According to r²SCAN+rVV10, Ge1 Pb1 S2 (space group P21/c, No. 14) (temperature: 300) has a lattice thermal conductivity in its best direction at 300 K by the Boltzmann equation in r2SCAN of 1.77 W/(m K), a mean lattice thermal conductivity with one isotope of each element at 300 K by the Boltzmann equation in r2SCAN of 1.29 W/(m K), a share of the heat-carrying phonons' scattering that is by four-phonon collisions at 300 K by the Boltzmann equation in r2SCAN of 9.0 %, a free path beyond which half of the heat is carried at 300 K by the Boltzmann equation in r2SCAN of 16.1 nm, a lattice thermal conductivity along a at 300 K by the Boltzmann equation in r2SCAN of 1.23 W/(m K) and a lattice thermal conductivity along b at 300 K by the Boltzmann equation in r2SCAN of 0.85 W/(m K).